| compound | theory | remark | reaction energy with each species adsorbed separately [eV] |
|---|---|---|---|
| H-elimination step cyclo[CH2CH2CH2CH2CH]* → cyclo[CH2CH2CH2CHCH]* + H* on an Rh(100) slab | rev-vdW-DF2 | not checked against measurements | -0.51 |